Simulation summary

Formula; Space group; Case; expt.; Theory; Remark; Result
BeHF; I2_12_12_1; (100)-plane biaxial strain: -1%; -; PET-MAD-S 1.6 (machine-learned potential); -; mean atomic volume 10 Å3/atom
paraguanajuatite (bismuth selenide); -; -; -; r²SCAN+D3(BJ); -; lowest q = 0 optical phonon frequency ν_opt (minus sign if imaginary) 40.19 cm^-1
MgYNi2Si2; P-3m1; -; -; DFT-PBEsol; -; intrinsic resistivity at 300 K 21 μΩ cm
BaPt4Al; F-43m; -; -; PET-OMat-S (machine-learned potential); -; lowest q = 0 optical phonon frequency ν_opt (minus sign if imaginary) -59.67 cm^-1
KReCl6; R-3; -; -; rev-vdW-DF2; -; "density of states within about 0.2 eV of the Fermi energy 0.579 states/eV per atom; spin polarization around the Fermi energy 99.98 %; maximum local spin moment 1.531 μB"
Sr3Al2As4; C2/m; -; -; DFT (r2SCAN); doubtful: the gap is so narrow that the bands may be inverted; mh* (harmonic average over directions) 0.381 mₑ
MgZnC4N4S4; I-4; -; -; DFT (r2SCAN); -; lowest q = 0 optical phonon frequency ν_opt (minus sign if imaginary) 65.36 cm^-1
HfSnO4; Pmmm; -; -; DFT-PBEsol; -; mean atomic volume 12 Å3/atom
ordered Al1.5In0.5S3; Cm; (001)-plane biaxial strain: +3%; -; DFT (r2SCAN); -; calculated band gap 3.0 eV
TiPtSi; F-43m; (110) biaxial strain, ε∥ = +3%, ε⊥ = 0; -; DFT (LDA); -; calculated band gap 0.7 eV
Ti3Ir2NiAl3; P-62m; -; -; MACE-MPA-0 (machine-learned potential); without LO-TO splitting; ω_max(Γ) 295 cm^-1
MnCo4; I4/m; -; -; MEAM (force field); -; mean atomic volume 11 Å3/atom
B2NAs; Pmn2_1; -; -; GFN1-xTB (tight binding); -; highest phonon frequency at q = 0 for the cell used in the calculation 932.9 cm^-1
InGa2AlSb3As; Amm2; -; -; DFT-PBEsol; -; enthalpy of formation -0.1 eV atom⁻¹
B3 beryllium telluride; -; (110)-plane biaxial strain: +2.4%; unstrained BeTe (F-43m): smallest direct gap 4.2 eV; DFT-PBEsol; -; calculated direct gap Eg,dir 3.190 eV
gold; R-3m; -; -; hybrid DFT (HSE06); doubtful: it includes the strain energy of another functional's geometry; energy relative to fcc 14.48 meV per atom